crystal & space group & method & result \\
\hline
Rb$_{2}$CaF$_{4}$ & I4/mmm & r²SCAN+D3(BJ) & lowest optical phonon frequency at Γ (imaginary shown as negative) 58.38 cm⁻¹; orientationally averaged electronic relative permittivity ε$_{r}$,∞ 2.038; static refractive index n(0) averaged over directions 1.428; refractive index difference n$_{e}$ − n$_{o}$ 0.006 \\
SrZnSn & P6$_{3}$/mmc & PET-OMAD-S (machine-learned potential) & bulk modulus K 41 GPa \\